Computed values

Task: estimate the PBEsol ΔSCF on r2SCAN+rVV10 geometries result for a surface O atom (bonded to Si, and to Mg of the adsorbate; accepting an H bond from O; 0.4 Å below the adsorbate-free surface's top heavy atom) beside the adsorbed product of the step O-H* + MgCp2 → O-Mg(C5H5)* + CpH on OH-terminated α-cristobalite SiO₂(101) bearing 4.9 single Si–OH groups per square nanometer (at a coverage of 0.61/nm²) (remark: its lab check passed, but had no case like this; the product may have lower forms).
Answer: O 1s XPS peak position on a binding-energy scale zeroed at the adsorbate-free surface's vacuum level and calibrated with one measured line 536.23 eV and O 1s binding energy shift relative to the substrate peak -1.71 eV

Q: What does r2SCAN ΔSCF on r2SCAN+rVV10 geometries give for a surface O atom (bonded to H and Hf, and to Si of the adsorbate; donating an H bond to Cl; 0.1 Å above the adsorbate-free surface's top heavy atom) beside reacted SiCl4 (split into Cl3Si (on Hf and O) and Cl (on Hf)) on HfO₂(-111) (monoclinic, hydroxylated, 2.3 terminal OH nm⁻² + 2.3 bridging OH nm⁻²) (at a coverage of 0.76/nm²) (remark: its lab check passed, but had no case like this; other products may be lower)?
A: The O 1s XPS peak position on a binding-energy scale zeroed at the adsorbate-free surface's vacuum level and calibrated with one measured line is 537.84 eV, the O 1s binding energy shift relative to the substrate peak is 2.63 eV, the initial-state contribution to the substrate-referenced oxygen 1s binding-energy shift is 1.51 eV and the final-state contribution to the O 1s core-level shift relative to the substrate peak is 1.12 eV.

Task: estimate the HSE06 ΔSCF on r2SCAN+rVV10 geometries result for a surface O atom (bonded to 2 Al, and to Al of the adsorbate; level with the adsorbate-free surface's top heavy atom; one of 2 alike) beside the adsorbed product of the step O-H* + O-AlMeCl* → (O)2AlCl* + CH4 (earlier: AlMe2Cl monomer binds at O-H and loses Me as CH4) on α-Al₂O₃ (0001) (hydroxylated, bridging OH: 15.3 nm⁻²) (at a coverage of 0.73/nm²) (remark: its lab check passed, but had no case like this; the product may have lower forms).
Answer: O 1s XPS peak position on a binding-energy scale zeroed at the adsorbate-free surface's vacuum level and calibrated with one measured line 534.15 eV and O 1s binding energy shift relative to the substrate peak -0.01 eV